Q: What does DFT (r2SCAN) give for the (1 0 0) face of Si$_{2}$C (disilicon carbide) [I$\bar{4}$m2, no. 119] (8.1 Å thick film)?
A: The average nearest-neighbor distance is 1.940 angstrom, the geometric slab thickness excluding atomic radii is 7.845 angstrom and the shortest interatomic distance is 1.808 angstrom.

Task: estimate the DFT (r2SCAN) result for the (10$\bar{1}$1) face of Sn$_{4}$Bi$_{2}$P [R$\bar{3}$m, no. 166] (3.7 Å thick film).
Answer: average nearest-neighbor distance 2.870 angstrom, geometric slab thickness excluding atomic radii 2.595 angstrom and shortest interatomic distance 2.729 angstrom

Task: estimate the DFT (r2SCAN) result for the (10-10) surface of SrPt2CuSi2 [P-3m1] (14.4 Å film).
Answer: average nearest-neighbor distance 2.533 angstrom, geometric slab thickness excluding atomic radii 13.01 angstrom and shortest interatomic distance 2.249 angstrom

Task: estimate the DFT-PBEsol result for the (0 0 1) face of MnFeGe [Pnma, no. 62] (11.2 Å thick film).
Answer: average nearest-neighbor distance 2.406 angstrom, geometric slab thickness excluding atomic radii 9.814 angstrom and shortest interatomic distance 2.345 angstrom